DFT-r2SCAN predicts that Co at the fcc Ir Σ5 (310)[001] symmetric tilt GB (substituting for Ir 0.6 Å from the boundary plane, one solute atom per 0.94 nm²) (remark: this method missed its lab check) has a solute segregation energy, referenced to a substitutional site in bulk Ir (negative values favour segregation) of 0.30 eV.
rev-vdW-DF2 predicts that the decomposition NH2* → NH* + H* over Si-terminated PtSi(011), indexed with b < a < c has a N–H distance in the transition state, breaking bond of 1.61 Å, an absolute value of the transition-state imaginary frequency, frozen slab of 1295 cm⁻¹, a net atomic Bader charges summed over the adsorbate in the transition state of -1.20 e and a zero-point energy contribution to the forward activation barrier of -0.18 eV.
DFT-HSE06 predicts that the phosphorus-phosphorus pair (P_Ge–P_Ge) in diamond-cubic Ge (in its lowest form at each charge) (remark: the pair may not be bound) has a (+1/0) charge transition level above the VBM at -1.5% hydrostatic volume change of 0.318 eV, a (+1/0) charge transition level above the VBM at +1.5% hydrostatic volume change of 0.284 eV, an Ev-referenced +1/0 charge-state transition energy at -2% biaxial strain in the (001) plane, most favourable orientation of 0.207 eV, an Ev-referenced +1/0 charge-state transition energy at +2% biaxial strain in the (001) plane, most favourable orientation of 0.076 eV, a Fermi level above EV at which the stable charge state changes between +1 and 0, for the lowest-energy defect orientation at -1% strain under uniaxial stress along [110] of 0.210 eV and a Fermi level above EV at which the stable charge state changes between +1 and 0, for the lowest-energy defect orientation at +1% strain under uniaxial stress along [110] of 0.216 eV.
r2SCAN+rVV10 gives bare RuAl(110) following hydrogen adsorption, 12.0 × 10¹⁴ cm⁻² H added (1.00 nm² cell) (remark: from a provisional projection; r2SCAN+rVV10's magnetism here may be an artefact) an initial mean ICOHP of intact Al–Ru backbonds, surface Al later bonded to 1 added H of -1.89 eV and a mean ICOHP of remaining aluminum–ruthenium back bonds after the modification at surface Al attached to 1 added H of -1.74 eV.
r2SCAN+rVV10 predicts that the reaction O-MoCl3(OH)* + H2O → O-MoCl2(OH)2* + HCl (co-reactant's ligand exchange; following O-H* + MoCl5 → O-MoCl4* + HCl and then O-MoCl4* + H2O → O-MoCl3(OH)* + HCl; the grafted Mo is bonded to one O of the surface) on OH-terminated α-cristobalite SiO2(101), 4.9 single SiOH/nm² (1.63 nm² cell) has a TS distance between the Mo and O atoms that become bonded of 1.93 Å, a TS distance between the H and O atoms that become bonded of 0.99 Å, a TS distance between the H and Cl atoms that become bonded of 1.42 Å, a TS bond length of the shorter of the two O–H bonds that are cleaved of 1.40 Å, a TS bond length of the longer of the two O–H bonds that are cleaved of 1.77 Å and a TS bond length of the Mo–Cl bond that is cleaved of 3.08 Å.
r2SCAN-D4//ωB97X-D3(BJ) gives the gas-phase ion-pair formation e⁻ + Si(nPr)F3 → Si(nPr)F2⁺ + F⁻ + e⁻ (remark: not checked against measurements) a minimum energy thermochemically required for the reaction at 0 K of 10.82 eV.
scalar-relativistic Hartree-Fock predicts that a pair of neutral As and Ir atoms in vacuum (lowest electronic state found, relative to the separate atoms) (remark: not checked against measurements; lacks spin-orbit coupling, which matters here) has an E_int at R = 1.6 Å of 11.22 eV, an E_int at R = 1.8 Å of 3.795 eV and an E_int at R = 2 Å of 0.827 eV.
PBE0-D3(BJ)/SMD//B3LYP-D4 with no outer waters and a literature proton hydration energy predicts that the aqueous ligand substitution [CrO2(OH)2] + H⁺ + Cl⁻ → [CrO2Cl(OH)] + H2O (remark: not checked against measurements, and ωB97M-V/SMD's mean absolute error on binding constants is 8.1 log units) has a log10(Keq) at T = 25 °C of 4.8.
r2SCAN+rVV10 on rescaled rev-vdW-DF2 geometries gives one zirconium atom incorporated on the cobalt sublattice of CoSi2 at 3.8 Å below the silicon-terminated (111) face (Zr relaxes off the site) (remark: the same calculation in rev-vdW-DF2 missed its lab check on pure metals; the thin clean slab is slightly more stable with its upper planes slid; a host atom moved far off its site) an energy to replace one cobalt atom with zirconium, using solid zirconium and ferromagnetic solid cobalt as reservoirs of 1.74 eV.
ωB97M-V/SMD//B3LYP-D4 gives the aqueous SiH3-GeH3 + HF2⁻ reaction (Si–Ge cleavage, SiGe cluster model) (3 further explicit waters, etchant at 1 mol/L, associative path) (remark: this method missed its lab check; ωB97M-V's barriers for Ge and SiGe are far above those from measured etch rates) a gas-phase electronic contribution to ΔG‡ at 25 °C of 14.9 kJ mol⁻¹, a solvation part of ΔG_act (continuum model, T = 25 °C) of 41.7 kJ mol⁻¹, a zero-point component ΔE_ZPE of the Gibbs activation energy at 25 °C of -15.1 kJ mol⁻¹, a finite-temperature enthalpy correction to the Gibbs free energy barrier (without ZPVE) at 25 °C of 5.7 kJ mol⁻¹ and a ΔG‡ − ΔH‡ at 25 °C (entropic term, −TΔS‡) of 32.3 kJ mol⁻¹.
HSE06 on r2SCAN geometries gives an In atom (bonded to 6 O; 3.91 Å from the defect) at an O vacancy holding one H (charge +1; as H on metal; the missing O was bonded to 2 In and 1 Ga; nearest metals Ga at 1.9 Å, In at 2.1 Å, In at 2.5 Å, Ga at 3.5 Å and In at 3.5 Å) in amorphous InGaZnO4 (cooled at 270 K/ps) (remark: such values missed their lab check, which had only other elements; a learned potential made the glass) a ¹¹⁵In quadrupolar coupling constant C_Q of 268 MHz.
LAK ΔSCF on r2SCAN geometries gives a Zr atom (bonded to 5 O at 1.97 to 2.20 Å; 3.4 Å into the amorphous ZrO2 from the electrode's outer plane) in a stack of amorphous ZrO2 between TiN(001) electrodes (remark: atoms' shifts narrowly missed their lab check; one small model of the interface; the stack has a lower, rebuilt form; a final state screened by an electron from the metal, up to 1 eV under the poorly screened one; the oxide's binding energies are probably too high) a Zr 3d XPS binding energy difference (solid vs. Fermi level minus gas-phase ZrF4 vs. vacuum level) of -9.03 eV.
r2SCAN-D4/SMD//B3LYP-D4 with no outer waters predicts that the aqueous conversion of [Hf(H3SiO4)(OH)3(H2O)2] (distorted octahedral, singlet, ligand bound by 1 O, protonated at O ×3) to [Hf(H3SiO4)(OH)3(H2O)3] (pentagonal bipyramidal, singlet, ligand bound by 1 O, protonated at O ×3) (balanced by liquid water; ligand, in any protonation state: silicate) (remark: not checked against measurements) has a standard free energy change ΔG° at 25 °C of 29.5 kJ mol⁻¹.
LAK on r2SCAN geometries gives an O atom (neighbours Zn at 1.93 Å (which has 3 O), Zn at 2.02 Å (4 O), Zn at 2.05 Å (4 O), In at 2.09 Å (5 O); 2.41 Å from the defect) at interstitial H (charge 0; as H on metal; nearest metals Zn at 1.7 Å, Zn at 1.8 Å, Zn at 2.5 Å, Zn at 2.8 Å and Zn at 2.8 Å) in amorphous indium zinc oxide with an atomic In:Zn ratio of 1:3 (remark: a learned potential made the glass; the structure isn't a minimum in HSE06; this form is never the stable one in HSE06) a ¹⁷O isotropic hyperfine coupling constant of -19.4 MHz, a principal ¹⁷O HFCC (smallest in magnitude) of -7.0 MHz, an intermediate-magnitude principal component of the oxygen-17 hyperfine interaction of -7.2 MHz and a largest-magnitude ¹⁷O A-tensor principal component of -43.9 MHz.
ωB97M-V//r2SCAN+rVV10 gives the reaction Zn* + 2 F* + Al(CH3)3(g) → Zn vacancy + ZnF(CH3)(g) + AlF(CH3)2(g) at a top Zn atom (originally bonded to 4 F and 1 O) on fluorinated wurtzite ZnO(10-10), with 11.9 F per nm² (1.34 nm² cell) (remark: r2SCAN+rVV10 missed its lab check on which materials etch; the surface is metastable, as it has a lower form) an overall reaction energy per removed atom of 1.15 eV.
RPBE on r2SCAN+rVV10 geometries predicts that single tantalum adatom on suspended monolayer SnS2 (1T polytype) without defects (remark: the same calculation in r2SCAN+rVV10 missed its lab check; may not be converged; a lower state that displaces an atom of the sheet isn't counted) has a depth of the deepest binding site below the free-atom energy (positive if bound) of 8.48 eV.
r2SCAN+rVV10 predicts that an m-HfO2 (001) slab in vacuum (P21/c, 6 cation layers) (with 1 × (3 O replaced by 2 N) on each face per 26 Å² cell) (remark: the same calculation in HSE06 missed its lab check; the k-mesh can miss a band edge) has an ionisation energy I from bulk Ev (mean of top and bottom faces) of 8.09 eV.
DFT-PBEsol predicts that t-HfO2:Gd (P42/nmc) with 6.25% Gd on the cation sublattice and 1.56% charge-compensating V_O on the O sublattice (clamped to the polar phase's (001) plane at +1% biaxial strain, in its own lowest orientation, one quasi-random Hf30Gd2O63 cell) (remark: not checked against measurements; the tetragonal cell is distorted, and is tetragonal only on average) has a pseudocubic lattice parameter, shortest axis of 5.086 Å, an intermediate-length cell edge in the pseudocubic setting of 5.173 Å and a largest pseudocubic lattice parameter of 5.299 Å.
DFT-r2SCAN predicts that Ta at the Mo(110)/β-Si3N4(0001) coincidence interface (one solute atom per 1.05 nm², matched at 15:2 surface cells, rotated by 19.5°, Si3N4 strained by 3.6% and 1.5%) (remark: not checked against measurements; an idealized interface, with no sites tried inside the Si3N4) has an E_seg at the most favorable segregation site, relative to a substitutional site in bulk Mo (negative if bound) of -0.42 eV.
HSE06-D3(BJ) on r2SCAN+rVV10 geometries gives monolayer SnS2 on a polar monolayer of CuInP2Se6 (√3×√3 on 1×1 cells, rotated by 30°, the polar layer strained to fit, the polar layer's dipole away from SnS2, which lies on its side without the Cu) (remark: not checked against measurements) a step in the planar-averaged electrostatic potential, upper vacuum minus lower of -0.431 V.
PBE0-D3(BJ)//ωB97X-D3(BJ) predicts that the gas-phase dissociative electron attachment e⁻ + CF3COOH → CF3CO⁻ + OH (parent molecule: trifluoroacetic acid) (remark: not checked against measurements) has a minimum energy thermochemically required for the reaction at 0 K of 3.26 eV.
HSE06-D3(BJ)//r2SCAN+rVV10 with a CCSD(T) cluster correction predicts that the reaction H(g) + Cl* → HCl(g) (abstraction by a radical) at a surface Si atom on Cl-covered Si(110) (1.25 nm² cell) (remark: not checked against measurements; includes the strain of a crowded layer) has a binding energy before reaction (negative if bound) of 0.00 eV, a reaction energy from separated reactants to separated products of -0.89 eV, an energy of reaction from isolated reactants to adsorbed products, before any product desorbs of -1.10 eV and a desorption energy of the volatile product of 0.21 eV.
ωB97M-V//ωB97X-D3(BJ) gives gaseous RuCl(CO)4 (name: tetracarbonylchlororuthenium) (remark: not checked against measurements) a first vertical ionization energy of 7.86 eV, an ionization energy (adiabatic) of 7.52 eV, a vertical electron affinity of 2.06 eV, an adiabatic electron affinity Eea of 2.64 eV and a vertical detachment energy (VDE) of the anion of 3.71 eV.
r2SCAN with HSE06 band edges predicts that Au on C's site in C (space group Fd-3m) (in the growth that favours it most, with chemical potentials relative to the elements of 0 eV for Au and 0.12 eV for C) (remark: not converged with the cell's size; an unsure finite-size correction; not checked against measurements) has a formation energy E_f of the defect with charge +3 for a Fermi level at the top of the valence band of 13.33 eV, a formation energy E_f of the defect with charge +2 for a Fermi level at the top of the valence band of 12.90 eV and a formation energy E_f of the defect with charge -3 for a Fermi level at the top of the valence band of 30.02 eV.
PBE0-D3(BJ) predicts that gaseous Co(hfac)2 (hfac: hexafluoroacetylacetonato) has a Co-O internuclear separation (center-ligand) of 1.933 Å, an IAO partial charge of the central Co atom of 1.38 e and a Bader charge of the central Co atom of 1.43 e.
rev-vdW-DF2 with spin-orbit coupling predicts that 1L-WS2 on 1L-MoS2 (R-type, AbA CaC) (sites lettered from the bottom, anions in capitals, strained to a common lattice, doped by two symmetric gates, carriers at 300 K, atoms held fixed) (remark: not checked against measurements) has a fractional carrier population of layer 1 from the bottom at an n-type doping of 0.3×10¹³ cm⁻² of 0.75, a fractional carrier population of layer 2 from the bottom at an n-type doping of 0.3×10¹³ cm⁻² of 0.25, a fractional carrier population of layer 1 from the bottom at an n-type doping of 1×10¹³ cm⁻² of 0.69, a fractional carrier population of layer 2 from the bottom at an n-type doping of 1×10¹³ cm⁻² of 0.31, a fractional carrier population of layer 1 from the bottom at an n-type doping of 3×10¹³ cm⁻² of 0.62 and a fractional carrier population of layer 2 from the bottom at an n-type doping of 3×10¹³ cm⁻² of 0.38.
HSE06 on r2SCAN+rVV10 geometries predicts that wurtzite-type GaN with scandium substituted on 25% of the cation sites ((0001) film at -1% biaxial strain, one quasi-random Ga36Sc12N48 cell, uniform polarization reversal through the layered hexagonal structure) (remark: not checked against measurements) has a ΔEsw (switching barrier) of 448.3 meV per formula unit.
CCSD(T)//ωB97X-D3(BJ) gives the reaction RhO(OH)2(g) + e⁻ → Rh(OH)2⁺(g) + O(g) + 2e⁻ (remark: not checked against measurements; some of this molecule's thresholds have a large triples correction; a ground state's spin is unsure) a minimum energy thermochemically required for the reaction at 0 K of 13.07 eV.
r2SCAN-D4//ωB97X-D3(BJ) predicts that the gas-phase abstraction WH2Cp2 + NH2 → WHCp2 + NH3 (remark: the same calculation in ωB97M-V missed its lab check on transition metals' reaction enthalpies; strong spin-orbit coupling is left out) has a 298 K reaction enthalpy of -129.1 kJ mol⁻¹.
rev-vdW-DF2 predicts that CH2CH(a) → CH2(a) + CH(a) at the Si-terminated TaSi2(10-12) surface has a transition-state C–C bond length for the bond being broken of 1.96 Å, an absolute value of the transition-state imaginary frequency, frozen slab of 367 cm⁻¹, a net atomic Bader charges summed over the adsorbate in the transition state of -1.85 e and a zero-point energy contribution to the forward activation barrier of -0.08 eV.
DFT-r2SCAN predicts that gallium substituting for barium (Ga_Ba) in rhombohedral BaTiO3 (space group R3m, No. 160) has a QTAIM charge of the Ga atom with the defect in the +1 charge state of 1.88 e and a QTAIM charge of the Ga atom with the defect in the -1 charge state of 0.78 e.
RPBE gives H trapped at a vacancy in Co (space group Fm-3m) (ferromagnetic, H next to 5 Co) a nearest H–Co separation of 1.80 Å and a d(H–V_Co) with the vacancy at the nearest ideal Co site of 1.54 Å.